silver tin telluride Ag2SnTe3 (Imm2, orthorhombic) by DFT-LDA -> density of states within about 0.2 eV of the Fermi level 0.158 states/eV per atom
rhodium selenide Rh3Se8 (R-3, rhombohedral) by GGA-PBEsol -> density of states within about 0.4 eV of the Fermi level 0.286 states/eV per atom
strontium titanium ruthenium oxide Sr3Ti2RuO9 (P-3m1, trigonal) by HSEsol -> net magnetic moment 0.13 μB per atom
Ru-Ir compound RuIr (P-6m2, hexagonal), (11-20) surface, 9.5 Å film by GGA-PBEsol -> mean distance to the nearest neighbour 2.587 Å, distance between the film's outermost nuclei 7.877 Å, shortest distance between two atoms 2.561 Å
ordered Sn0.25Ge0.75(10-10) surface (P-3m1, trigonal), 7.2 Å film, hydrogen-capped by GGA-PBEsol -> ionization potential 4.39 eV
ordered Ga0.2Al0.8Sb (R3m, rhombohedral) by MACE-MPA-0 (machine-learned potential) -> elastic constant C44 22.21 GPa, Poisson's ratio (Hill average) 0.293, Vickers hardness (empirical estimate) 3.821 GPa, longitudinal speed of sound in a polycrystal 4.451 km/s, transverse speed of sound in a polycrystal 2.406 km/s, elastic Debye temperature 257.7 K
HfZrTiN3 (P3m1), neutral N interstitial, under +1.5% of biaxial strain in the (0001) plane, 24-atom cell, from the pure elements by PET-OMAD-S (machine-learned potential) -> formation energy 3.39 eV
Mn-Fe-Co compound MnFe2Co (P4mm, tetragonal) by GGA-PBEsol (remark: without LO-TO splitting) -> highest zone-center phonon frequency 305 cm⁻¹
δ-MoN (P63mc), Sb substituting for Mo (site 2 of 2), 1 in 16 by r²SCAN+SOC -> density of states within about 0.4 eV of the Fermi level 0.456 states/eV per atom
GeSi2O6 (C2), neutral Cu interstitial, 36-atom cell by GGA-PBE (remark: doubtful: the cell isn't fully relaxed) -> net spin moment of the cell 1 μB, largest spin moment on one atom 0.243 μB
zirconium titanium tin telluride ZrTi2SnTe8 (P2/m, monoclinic), neutral vacant Te site (Va_Te) (next to 2 Ti and 1 Zr), 24-atom cell, from the pure elements by PET-OMAD-S (machine-learned potential) (remark: doubtful: it includes the strain energy of another functional's geometry) -> formation energy 1.49 eV
zirconium ruthenium tungsten silicide Zr3RuW2Si3 (Amm2, orthorhombic) by DFT-LDA -> net magnetic moment 0.00 μB per atom
ordered Ga0.2Al0.8P (I-4, tetragonal), Si substitutional on P (Si_P) (next to 4 Al), 1 in 15 by DFT-LDA -> substitution energy 2.71 eV
ordered SnS0.5Se0.5 (Amm2, orthorhombic), 2D sheet, 1 layer by rev-vdW-DF2 -> theoretical band gap 1.03 eV
hafnium tantalum titanium oxide HfTaTi2O8 (C2/m, monoclinic) by r²SCAN -> density of states within about 0.4 eV of the Fermi level 0.241 states/eV per atom, spin polarisation near the Fermi level 80.03 %, largest spin moment on one atom 0.431 μB
L12 Ni3Ti (Pm-3m, cubic) by GGA-PBE -> formation energy -0.47 eV per atom [experiment: Ni3Ti (hexagonal, P63/mmc): formation enthalpy = -33.5 kcal/mol (298 K)]
ScGeSbTe4 (R3m), neutral Sc-on-Sb antisite, 28-atom cell, from the pure elements by PET-MAD-S 1.6 (machine-learned potential) (remark: doubtful: it includes the strain energy of another functional's geometry) -> formation energy -3.14 eV
ZrO2 (P42/nmc), Ti substituting for Zr, 1 in 8 by DFT-LDA -> lattice constant a 3.557 Å, lattice constant c 5.030 Å, mean distance from the doped site to its 8 nearest neighbours 2.175 Å, change in volume per atom -1.405 %
Si4C3Ge (Pmm2), Al substituting for Si (next to 2 C), 1 in 16 by r²SCAN -> lattice constant a 3.121 Å, lattice constant b 6.751 Å, lattice constant c 4.686 Å, mean distance from the doped site to its 2 nearest neighbours 2.010 Å, change in volume per atom -0.034 %
InGaSe2 (R3m), sheet, 4 layers by HSE03 -> theoretical band gap 1.15 eV
scandium indium aluminum oxide ScInAl2O6 (R3, rhombohedral), Ti substitutional on Al (Ti_Al) (site 1 of 2), 1 in 8 by r²SCAN -> largest spin moment on one atom 0.645 μB
Ba-Mg-Bi compound BaMg2Bi2 (P-3m1, trigonal), Sn substitutional on Bi (Sn_Bi), 16.7% Sn by r²SCAN -> theoretical widest gap near the Fermi level 0.912 eV, theoretical gap between filled and empty levels 0.000 eV
ordered GaP0.25As0.75(11-20) surface (R3m, rhombohedral), 10.1 Å film by GGA-PBE -> surface energy 0.59 J/m²
tantalum niobium nitride Ta2NbN3 (P-62c, hexagonal), (10-10) surface, 13.6 Å film by r²SCAN -> work function 4.53 eV